r2SCAN meta-GGA gives Y4O4Se3 (space group Amm2) a hydrostatic pressure coefficient of the energy gap of 13.4 meV/GPa, a calculated band gap volume deformation potential of -1.27 eV, a calculated direct-gap volume deformation potential a_V of -1.27 eV and a K of 94.8 GPa.
r2SCAN meta-GGA predicts that Mg₇Pd₂Ag (space group P3m1) has a L* of 89, an a* value of 7, a CIE b* of 4 and a C* of 9.
r2SCAN meta-GGA predicts that Y3Zn3Sn2 (space group Cmcm) has a DOS(E_F) of 0.43 per eV per atom.
r²SCAN+rVV10 gives Sr5Sn2P6 (space group Pbam) an electron effective mass along c of 0.13 mₑ, a m_e* along b of 0.15 mₑ and an electron effective mass along a of 0.49 mₑ.
r2SCAN meta-GGA gives Cu2SiSeS2 (space group Imm2) an average Cu Bader charge of 0.52 e, an average Si Bader charge of 2.30 e, an average Se Bader charge of -0.99 e and an average S Bader charge of -1.18 e.
r2SCAN meta-GGA gives ZnInF₅ (space group C2/c) a calculated direct gap E_g^dir of 4.02 eV.
r2SCAN meta-GGA gives Mg₄Rh₅Ga (space group P4/mmm) a Rh 4d partial density of states at the Fermi level per eV per Rh atom of 0.51, a Ga 4s partial density of states at the Fermi level per eV per Ga atom of 0.023 and a Ga 4p partial density of states at the Fermi level per eV per Ga atom of 0.23.
r²SCAN+rVV10 gives C₁₆H₁₆BrNO₅ (space group P2₁) a b-axis hole effective mass of 1.4 mₑ.
r2SCAN meta-GGA gives La₂Au₄ZnSn (space group P-3m1) a ρλ product along the least favorable axis of 18.3 ×10⁻¹⁶ Ω m².
r²SCAN+rVV10 predicts that CsRb₄CuO₂Se (space group P4/mmm) has an electron DOS effective mass of 0.97 mₑ, a conduction-band effective DOS at 300 K of 2.4e+19 per cm³, a CB1–CB2 separation of 1.36 eV, an effective mass of a hole (m*_h) of 3.9 mₑ, a density-of-states mass m_d* for holes of 9.7 mₑ and a N_v at 300 K of 7.5e+20 per cm³.
r²SCAN+rVV10 gives Rb₄Ac₃PuS₈ (space group R-3m) a calculated E_g (with SOC) of 0.85 eV.
r2SCAN meta-GGA gives SrRh₂Al₈ (space group Pbam) a Sr 4d partial density of states at the Fermi level per eV per Sr atom of 0.15, a Rh 4d partial density of states at the Fermi level per eV per Rh atom of 0.13 and an Al 3p partial density of states at the Fermi level per eV per Al atom of 0.12.
r2SCAN meta-GGA predicts that La₆Rh₂Ir (space group P2₁/c) has a d_NN(La–Ir) of 2.79 Å and a d_NN(La–Rh) of 2.84 Å.
r²SCAN+rVV10 gives SnTaTe₂ (space group P6₃/mmc) a tellurium 5s occupation number per atom of 1.7, a normalized first moment of the occupied Te 5s projected density of states about E_F of -11.73 eV, a tellurium 5p occupation number per atom of 4.2 and a normalized first moment of the occupied Te 5p projected density of states about E_F of -3.36 eV.
r²SCAN+U predicts that Tl₄VF₇ (space group C2/m) has a net magnetic moment μ of 0.0 μ_B/atom.
r2SCAN meta-GGA predicts that SrMgIn₂Ga (space group I-4m2) has a spectral extent of optical hyperbolicity of 0.17 eV and a mean ε2 over 800–2500 nm (interband only, no Drude term) of 26.
r2SCAN meta-GGA gives SrY₂Ni₄Ga₂ (space group C2/m) an enthalpy of formation of -0.5 eV/atom.
r2SCAN meta-GGA predicts that Sc₂V₃Si₄ (space group P2₁/c) has a Sc-site V_zz of -1.24 ×10²¹ V/m², a η_Q(Sc) of 0.74, a magnitude of the Sc quadrupole coupling constant of 6.59 MHz and a highest pure quadrupole resonance frequency of scandium of 1.33 MHz.
r2SCAN meta-GGA predicts that GdBiF₆ (space group Amm2) has a net magnetic moment μ of 0.9 μ_B/atom.
r2SCAN meta-GGA predicts that Gd2In (space group P63/mmc) (remark: metallic, and in good metals electrons carry most of the heat) has a ratio of bulk to shear moduli (K/G) of 2.07, a longitudinal wave speed c_L of 3.28 km s⁻¹, a transverse sound velocity of 1.78 km s⁻¹, a v_m of 1.98 km s⁻¹, a T_D of 193 K and a minimum phonon thermal conductivity of 0.40 W m⁻¹ K⁻¹.
r2SCAN meta-GGA predicts that MgTiNiIr (space group F-43m) has a wavelength of the dip in reflectivity of 530 nm and a reflectivity at the dip wavelength of 45 %.
r2SCAN meta-GGA gives ScMgNi₄ (space group F-43m) an enthalpy of formation of -0.4 eV/atom.
r²SCAN+rVV10 gives C₇H₈KNO₃ (space group P2₁/c) a hydrostatic pressure coefficient of the energy gap of -67.8 meV/GPa, a calculated band gap volume deformation potential of 1.11 eV, a calculated direct-gap volume deformation potential a_V of 1.59 eV and a K of 16.4 GPa.
r²SCAN+rVV10 shifted to the HSE06 gap predicts that CsErTa₆Br₁₈ (space group P-31c) has a refractive index for 589 nm light polarised normal to the c axis of 2.80 and a refractive index n_c at 589 nm of 1.92.
r2SCAN meta-GGA predicts that V4Cr3Ni (space group Pmmm) has an abs. cross section per particle volume (small sphere in water, 400–700 nm) of 7.7 μm²/μm³ and an abs. cross section per particle volume (small sphere in water, 700–1350 nm) of 4.7 μm²/μm³.
r2SCAN meta-GGA gives PdPtCu (space group I4mm) an average Pd Bader charge of -0.06 e, an average Pt Bader charge of -0.28 e and an average Cu Bader charge of 0.34 e.
r²SCAN+rVV10 predicts that Cs₂AuHCl₆ (space group I4/mmm) has a cesium 5p occupation number per atom of 6.0, a VBM-referenced center of mass of the occupied Cs 5p partial DOS of -6.10 eV, a gold 5d occupation number per atom of 9.0, a VBM-referenced center of mass of the occupied Au 5d partial DOS of -3.62 eV, a hydrogen 1s occupation number per atom of 0.5 and a VBM-referenced center of mass of the occupied H 1s partial DOS of -4.59 eV.
r2SCAN meta-GGA gives BaPdZn₂Ga (space group P4/mmm) a gallium 4s occupation number per atom of 1.5, a normalized first moment of the occupied Ga 4s projected density of states about E_F of -6.29 eV, a gallium 4p occupation number per atom of 2.7 and a normalized first moment of the occupied Ga 4p projected density of states about E_F of -2.34 eV.
r2SCAN meta-GGA gives Ba3Mg4Ag4 (space group Immm) an interband part of Im ε(ω) at a photon energy of 3 eV of 4.5 and an interband part of Im ε(ω) at a photon energy of 5 eV of 2.7.
r2SCAN meta-GGA gives InPO₄·H₂O (space group P-1) a mean In Bader volume of 11.4 Å^3, a mean H Bader volume of 1.5 Å^3, a mean P Bader volume of 2.8 Å^3 and a mean O Bader volume of 15.1 Å^3.
r2SCAN meta-GGA predicts that Ag₅AuF₈ (space group I-4) has an average volume per atom of 14 Å^3/atom.
r²SCAN+U predicts that MnUO4 (space group Imma) has an electron DOS effective mass of 7.3 mₑ, a conduction-band effective DOS at 300 K of 5e+20 per cm³, a CB1–CB2 separation within the CBM spin channel of 0.00 eV, an energy of the opposite-spin conduction band minimum above the CBM of 0.11 eV, an effective mass of a hole (m*_h) of 1.4 mₑ and a density-of-states mass m_d* for holes of 1.8 mₑ.